First-principles data

Calculations on cubic elpasolite K2NaCrF6 with rSCAN yield a magnetic moment of 0.30 μ_B/atom.
With DFT (r2SCAN), we obtain for rhombohedral Ru3Pb2Se2 (R-3m, no. 166) a magnetic moment of 0.28 μ_B/atom.
Calculations on monoclinic MnSnTa2O8 (C2/m, no. 12) (spins antiparallel between neighbouring (010) planes) with vdW-DF-cx yield a magnetic moment of 0.00 μ_B/atom.
Calculations on Ca2LaFeO6 (R-3) (-1.2% biaxial strain in the (0001) plane) with DFT-PBE yield a magnetic moment of 0.30 μ_B/atom.
With DFT-PBEsol, we obtain for orthorhombic CrRuAs2 (Pmc21, no. 26) (using the CrFeAs2 cell parameters) a magnetic moment of 0.46 μ_B/atom.
Calculations on trigonal ordered Cd0.5Hg0.5MnS2 (P3m1, no. 156) (using the CdHgZn2S4 cell parameters) with hybrid DFT (HSE06) yield a magnetic moment of 1.25 μ_B/atom.
With DFT (r2SCAN), we obtain for Li4VCr3O8 (C2) a magnetic moment of 0.06 μ_B/atom.
With vdW-DF2, we obtain for trigonal SnReS4 (P3m1, no. 156) (under 1 GPa) a magnetic moment of 0.14 μ_B/atom.
With WC, we obtain for trigonal copper gallium oxide (P3m1, no. 156) a magnetic moment of 0.04 μ_B/atom.
Calculations on tetragonal Fe2CoPd5 (P4/mmm, no. 123) (biaxial ε∥ = -0.75%, (100) plane) with WC yield a magnetic moment of 1.21 μ_B/atom.
Calculations on Na2CrNiO4 (Imma) with DFT (r2SCAN) yield a magnetic moment of 0.50 μ_B/atom.
Calculations on orthorhombic Mn2FePd3 (Cmmm, no. 65) with LAK yield a magnetic moment of 1.92 μ_B/atom.